First-principles data

DFT-PBEsol predicts that Rb2CoF4 (space group I4/mmm, #139) (+1% uniaxial deformation along [110]) has a volume of 16.4 Å³/atom.
r2SCAN+D3(BJ) gives Au2AlGaSe4 (space group I222) a formation energy of -0.56 eV/atom.
DFT (LDA) predicts that TiMn2B4 (space group Immm, #71) has a magnetic moment of 0.52 μB/atom.
DFT-r2SCAN predicts that PtCoGeSi (space group P4mm, #99) has a volume of 13.6 Å³/atom.
PET-OMAD-S+D3(BJ) (machine-learned potential) gives Mg4La4N4SO3 (space group Cm, #8) ((001)-plane biaxial strain: +1.5%) an energy relative to the unstrained cell of 3.926 meV/atom and a mean in-plane stress, positive in tension of 1.651 GPa.
EAM (force field) predicts that Co2TiCu2 (space group R-3m, #166) has a volume of 12.9 Å³/atom.
DFT-r2SCAN predicts that Ag2NiPbO4 (space group P2/m, #10) (at the lattice parameters of Na2NiPbO4) has a mean distance to the nearest neighbour of 2.165 Å and a mean distance from the Ag site to its 6 nearest neighbours of 2.448 Å.
DFT-r2SCAN gives SrCaFePbO6 (space group F-43m, #216) a density of 6.272 g/cm³, a mean distance to the nearest neighbour of 2.107 Å, a lattice constant a of 8.018 Å and a mean distance from the Pb site to its 6 nearest neighbours of 2.111 Å.
PET-OMAD-S (machine-learned potential) gives Ba3SSe2 (space group Immm, #71) (remark: without LO-TO splitting) a highest zone-center phonon of 172 cm-1.
DFT-PBEsol gives AgCd2GaSe4 (space group Cm, #8) a volume of 26.3 Å³/atom.
r2SCAN+rVV10 gives As2Te3 (space group Pnma) a hole mass (harmonic mean over directions) of 0.202 m_e. Experiment gives As2Te3 (monoclinic, P21/c) a hole mass of 0.5 m_e (density-of-states).
WC predicts that Ir2CoNiAl4 (space group P4/mmm, #123) has a density of states within about 0.2 eV of the Fermi level of 0.391 states/eV per atom.
DFT-PBEsol predicts that MgTlO6Br (space group P-31m, #162) has an energy relative to the P312 order of 302.7 meV/atom.
mBJ predicts that cadmoselite (CdSe) (+2.4% uniaxial deformation along [1-100], cell otherwise fixed) has a hole mass (harmonic mean over directions) of 0.446 m_e. Measurements on unstrained CdSe (P63mc) find a hole mass of 0.6 m_e (density-of-states).
DFT-PBEsol gives Zn2Cd3Hg3Se2Te6 (space group P1, #1) a formation energy of -0.31 eV/atom.
DFT-PBEsol gives HfCu4Cd (space group F-43m) a Poisson's ratio (Hill average) of 0.288, a longitudinal speed of sound in a polycrystal of 4.812 km/s, a transverse speed of sound in a polycrystal of 2.625 km/s and an elastic Debye temperature of 362.7 K.
MS1 predicts that Ag3NbO4 (space group I-42m) has a volume of 16.6 Å³/atom.
DFT-r2SCAN gives ScO2 (space group C2/m, #12) ((001)-plane biaxial strain: +2.4%) a volume of 10.8 Å³/atom.
PET-OMat-S (machine-learned potential) predicts that Hf2ZrV3N6 (space group P-62m) has a bulk modulus of 280 GPa.
MS-B86bl predicts that Co2AgCu (space group R-3m, #166) (+−+− spin arrangement) has a magnetic moment of 0.00 μB/atom.
DFT-PBEsol gives SnWO5 (space group C2, #5) an electron effective mass of 1.20 m_e.
DFT-r2SCAN gives Pb4AtI7 (space group Cm) a hole mass (harmonic mean over directions) of 0.884 m_e.
DFT-PBEsol predicts that Ni4Au2CuAgPb8 (space group C2/m, #12) (at a pressure of 1 GPa) has a volume of 20.5 Å³/atom.
TPSS predicts that KAu2P (space group I-42d) (-0.75% biaxial strain in the (001) plane) has an electron effective mass of 0.13 m_e.